Computed values

thallium calcium zirconium fluoride TlCaZrF₇ (Cmcm) by DFT-r2SCAN => calculated least direct gap with spin-orbit coupling 5.68 eV
alpha-RbYW₂O₈ by DFT-r2SCAN => calculated least direct gap with spin-orbit coupling 4.06 eV
Li1 Rb1 Sb2 Se4 (Cmcm) by r²SCAN+rVV10 => calculated least direct gap with spin-orbit coupling 0.19 eV
lithium gallium iodide LiGaI₄ (P2₁/c) by r²SCAN+rVV10 => calculated least direct gap with spin-orbit coupling 2.59 eV